{"formula": "anduoite (RuAs2)", "case": "(100) biaxial strain, ε = -1.5%", "xc": "PBEsol", "E_strain [meV per atom]": 7.638, "average in-plane normal stress (+ tensile, − compressive) [GPa]": -4.925}
{"formula": "tetragonal CdSnSe2", "sg": "P-4m2, #115", "case": "using the CdZnSe2 cell parameters", "xc": "WC", "remark": "doubtful", "DOS within ~0.2 eV of E_F [states/eV per atom]": 0.282}